With DFT (r2SCAN), we obtain for glassy Ni-Ti-Ta-N (12 at.% Ti, 11 at.% Ta and 9 at.% N, balance Ni) (remark: a learned potential made the glass) a harmonic heat capacity (100 K) of 0.197 J/(g K), a harmonic heat capacity (150 K) of 0.264 J/(g K), a harmonic heat capacity (200 K) of 0.301 J/(g K), a harmonic heat capacity (250 K) of 0.322 J/(g K), a harmonic heat capacity (300 K) of 0.336 J/(g K) and a harmonic heat capacity (400 K) of 0.351 J/(g K).